r2SCAN gives RbK2LiGe2Si2 (Pnma) a density of 2.60 g cm⁻³, a ΔE vs. competing phases of 3 meV per atom and a cohesive energy Ec of 2.89 eV per atom.
r2SCAN gives CuGa3O6 (No. 11) a density of 5.85 g cm⁻³, a ΔE vs. competing phases of 57 meV per atom, a cohesive energy Ec of 4.61 eV per atom and a Fermi-level density of states of 0.10 per eV per atom.
r2SCAN gives La2PdIrO6 (No. 46) a density of 7.87 g cm⁻³, a ΔE vs. competing phases of 120 meV per atom, a cohesive energy Ec of 5.80 eV per atom and a Fermi-level density of states of 0.18 per eV per atom.
r2SCAN+rVV10 predicts that Sb2Si2Te15 (No. 162) (spin-restricted) has a density of 5.85 g cm⁻³ and a cohesive energy Ec of 2.81 eV per atom.